Crystal  Symmetry  Case  Method  Average outward displacement of the defect's nearest neighbors [Å]  Largest atomic shift in the host crystal [Å]
ordered In<sub>0.5</sub>Ga<sub>0.5</sub>Se  No. 156  neutral Ga vacancy (VGa) (site 2 of 2), 32-atom cell  r2SCAN+D3(BJ)  -0.531  1.128
Nb<sub>2</sub>Cr<sub>3</sub>Al  No. 166  neutral Al-on-Cr antisite (AlCr), 24-atom cell  DFT-r2SCAN  0.067  0.099
ordered Ta<sub>0.5</sub>Nb<sub>0.5</sub>W<sub>3</sub>  No. 123  neutral W vacancy (VW) (site 1 of 3), 32-atom cell  DFT-r2SCAN  -0.014  0.014
Ga<sub>4</sub>Al<sub>3</sub>P<sub>7</sub>  No. 44  neutral Al vacancy (VAl) (site 2 of 2), 28-atom cell  DFT-r2SCAN  -0.044  0.068
La<sub>3</sub>Pt<sub>8</sub>Zn  No. 8  neutral Pt-on-La antisite (PtLa) (next to 1 La, 12 Pt and 3 Zn), 36-atom cell  DFT-PBEsol  -0.179  0.895
TiSi<sub>4</sub>TaC<sub>6</sub>  No. 156  neutral C vacancy (VC) (site 6 of 6), 48-atom cell  DFT-r2SCAN  -0.117  0.180
La<sub>6</sub>BiSb<sub>3</sub>Te<sub>2</sub>  No. 2  neutral Te vacancy (VTe), 36-atom cell  DFT-r2SCAN  0.011  0.033
In2AlN2As  P3m1  neutral N vacancy (next to 4 In), 24-atom cell  DFT-r2SCAN  -0.046  0.226